DFT results

Σ59 (3 3 10)[1-10] symmetric tilt grain boundary in bcc Mo by PBEsol (remark: the same calculation in r2SCAN missed its lab check) => excess energy of the grain boundary per unit area 2.151 J/m²
symmetric tilt boundary on the (10-14) plane of hcp osmium, rotation axis [1-210] by r²SCAN (remark: this method missed its lab check) => excess energy of the grain boundary per unit area 2.233 J/m², area-normalized excess volume 0.27 Å
the (30-35)[1-210] symmetric tilt grain boundary in hcp Ru by RPBE (remark: the same calculation in r2SCAN missed its lab check) => excess energy of the grain boundary per unit area 1.581 J/m²
Σ11 (441)/(-2-25)[1-10] asymmetric tilt grain boundary in fcc Au by r²SCAN (remark: this method missed its lab check; a lower structure may exist; may depend on the cell's size) => excess energy of the grain boundary per unit area 0.321 J/m², area-normalized excess volume 0.24 Å
the (201) twin boundary in MnP-type NiSi by PBEsol (remark: not checked against measurements) => excess energy of the grain boundary per unit area 0.817 J/m²
(201)[010] symmetric tilt grain boundary in θ-CuAl2 by r²SCAN (remark: not checked against measurements; may include another fault beside the boundary) => excess energy of the grain boundary per unit area 0.226 J/m², area-normalized excess volume -0.03 Å
the Σ67 (972)[-111] symmetric tilt grain boundary in fcc Cu by r²SCAN (remark: this method missed its lab check) => excess energy of the grain boundary per unit area 0.901 J/m², area-normalized excess volume 0.27 Å
the asymmetric 48.9° grain boundary (1 -4 0)/(-10 -2 7) (Σ51) in fcc Ir by r²SCAN (remark: not checked against measurements) => excess energy of the grain boundary per unit area 1.89 J/m²
34.3°/[110] asymmetric tilt boundary joining the (-6 6 5) plane of one grain to the (1 -1 -3) plane of the other in CsCl-type RuAl by RPBE (remark: not checked against measurements) => excess energy of the grain boundary per unit area 1.6 J/m²
the (30-34) twin boundary in WC-type TaN by r²SCAN (remark: not checked against measurements; a lower structure may exist) => excess energy of the grain boundary per unit area 2.618 J/m², BFV (boundary free volume per unit area) 0.38 Å
[1-10]-tilt symmetric (1 1 10) grain boundary in MoSi2 (C11b structure) by r²SCAN (remark: not checked against measurements) => excess energy of the grain boundary per unit area 2.257 J/m², area-normalized excess volume 0.29 Å
asymmetric 40.5° grain boundary (5 -14 3)/(-5 -13 6) (Σ23) in CsCl-type RhAl by RPBE (remark: not checked against measurements) => excess energy of the grain boundary per unit area 1.46 J/m²
the Σ11 (441)/(-2-25)[1-10] asymmetric tilt grain boundary in fcc Ag by RPBE (remark: the same calculation in r2SCAN missed its lab check; a lower structure may exist; may depend on the cell's size) => excess energy of the grain boundary per unit area 0.337 J/m²
[010](109) symmetric tilt grain boundary in C11b-type WSi2 by r²SCAN (remark: not checked against measurements) => excess energy of the grain boundary per unit area 2.084 J/m², BFV (boundary free volume per unit area) 0.26 Å
(21-31) twin boundary in Mg-type Re by RPBE (remark: the same calculation in r2SCAN missed its lab check) => excess energy of the grain boundary per unit area 1.619 J/m²
Σ7 (321)[-111] symmetric tilt grain boundary in bcc W by PBEsol (remark: the same calculation in r2SCAN missed its lab check) => excess energy of the grain boundary per unit area 2.425 J/m²